Computed values

| Formula | Symmetry | Case | Theory | Remark | Result |
|---|---|---|---|---|---|
| NiAs-type AuSn | - | (101̄0) surface, 3.8 Å film | MACE-MPA-0 (machine-learned potential) | - | surface energy 0.4 J/m2 |
| ZnTe | P6222 | - | GGA-PBEsol | - | lattice constant a 4.255 Å; lattice constant c 9.549 Å |
| ordered Ga₀.₂₅Al₀.₇₅ | Cmmm | - | GGA-PBEsol | - | lattice constant a 5.672 Å; lattice constant b 8.118 Å; lattice constant c 2.846 Å; density 3.818 g/cm³; mean distance to the nearest neighbour 2.836 Å; mean distance from Ga to its 12 nearest neighbours 2.851 Å |
| ThB₆ (thorium hexaboride) | Pm3̄m | - | MS2 | - | density of states within about 0.4 eV of the Fermi level 0.250 states/eV per atom |
| δ-tungsten mononitride | - | (112̄0) surface, 10.0 Å film | vdW-DF-C09 | - | density of states within about 0.2 eV of the Fermi level 0.489 states/eV per atom |
| A15 Nb3Ge | Pm-3n | - | r²SCAN | doubtful: the average over energy may be far from the value at the Fermi level itself, and can even change the other way | density of states within about 0.4 eV of the Fermi level 1.031 states/eV per atom |
| Bi3 Ga4 Sb1 | I4mm | sulfur-for-bismuth substitution (site 2 of 2), 1 in 12 | optB86b-vdW | - | density of states within about 0.4 eV of the Fermi level 0.335 states/eV per atom |
| ordered Hf₀.₅Ti₀.₅SSe | Pm | two-dimensional structure, 2 layers | PBE+D3(BJ) | doubtful | work function 5.3 eV |